DFT results

* MgNiO$_2$ (R$\bar{3}$m): r²SCAN+U isochoric temperature derivative of pressure at 300 K from r2SCAN with a Hubbard U correction 5.44 MPa/K
* Li$_2$MnTeO$_6$ (P$\bar{3}$1c): r²SCAN+U isochoric temperature derivative of pressure at 300 K from r2SCAN with a Hubbard U correction 2.64 MPa/K